Simulation summary

Within r2SCAN, cubic Cu2 Sn1 Y1 [Fm3̄m, cubic] is found to have a heat of formation of -0.37 eV atom⁻¹.